crystal, symmetry, system, theory, remark, theoretical electronic band gap [eV], expt.
orthorhombic InGa2As2Sb, "Imm2, No. 44", "+2% biaxial strain in the (001) plane, other dimensions held", HSE06+D3(BJ)-ATM, "doubtful: the step to a band edge, which was taken from another method's bands, may not hold here", 0.00, -
beta-quartz silicon(IV) oxide, -, at 2 GPa, PBE, -, 5.54, "SiO2 (quartz, P3121) at ambient pressure: band gap 9.0 eV (approximate)"
tetragonal Pb5S4Te, "I4/m, No. 87", -, mBJ, -, 0.87, -
trigonal InGaAl4N6, "P3m1, No. 156", at 10 GPa, PBE, -, 1.55, -
Sn3Si7, I-4m2, "+1.5% uniaxial strain along [001], other dimensions held", PBEsol, -, 0.00, -
aluminium nitride, -, +1% uniaxial strain along [0001], PBEsol+D3(BJ), -, 4.20, "unstrained AlN (wurtzite, P63mc): band gap 6.28 eV (300 K)"
cubic potassium chlorostannate, "Fm-3m, No. 225", +1.2% uniaxial strain along [110], HSE06, -, 3.62, -
hexagonal HfMoN2, "P-6m2, No. 187", "-4.5% biaxial strain in the (0001) plane, other dimensions held", PBEsol, -, 0.00, -